First-principles data

| formula | symmetry | system | theory | result |
|---|---|---|---|---|
| LiIrSn4 (1 0 1) | I4/mcm | terminated by half a plane of Li over Sn | DFT-r2SCAN | E_surf 0.77 J/m^2 |
| Sr3Ga4O9 | P-1 | Li substituting for Sr, atomic position 2i: 0.06, 0.05, 0.19 | DFT-HSE06 | (1+/0) donor level above the valence band 0.83 eV; (1+/0) donor level below the conduction band 3.85 eV; (0/1−) acceptor level above the valence band 1.18 eV; (0/1−) acceptor level below the conduction band 3.51 eV |